Computed values

MgAl2O4 (Imma) was studied in HSE06@PBE, where its theoretical E_gap equals 6.58 eV.

Within DFT-PBEsol, La6CdInC2 (P4/mmm) ((110)-plane biaxial strain: +2.4%, cell clamped out of plane) is found to have a density of states within about 0.2 eV of the Fermi energy of 1.030 states/eV per atom, a strain energy of 12.75 meV/atom and an average in-plane stress (σxx + σyy)/2 (tensile > 0) of 2.994 GPa.